1. Cd3Te2Se [Cc, #9]: r2SCAN+rVV10 mass per unit volume 5.73 g/cm3, energy above the convex hull of competing phases 7 meV per atom, E_coh per atom 2.53 eV per atom